HSE06 gives Hf_Ti^0 in HfNbTi2O8 (space group Immm, #71) (supercell size: 36 atoms) a density of states N(E) averaged over approximately E_F ± 0.4 eV of 0.086 states/eV per atom, a spin polarization near E_F of 80.98 %, a net spin magnetisation per cell of 3 μB and a largest atomic spin magnetic moment of 0.579 μB.

MS-B86bl gives Pd_Pt^0 in BaPt4Pd8 (space group C2/m, #12) (26-atom supercell, elemental reference states) (remark: doubtful: it includes the strain energy of another functional's geometry) a defect formation enthalpy ΔH_f of 0.26 eV.

MACE-MPA-0 (machine-learned potential) gives SrAg3Ga (space group I4mm, #107) (remark: doubtful: it relaxed to a cell whose proportions differ from the given one's by over 8%) a heat of formation of -0.25 eV atom⁻¹.

r²SCAN gives Rb2CdF4 (space group I4/mmm, #139) a heat of formation of -2.77 eV atom⁻¹.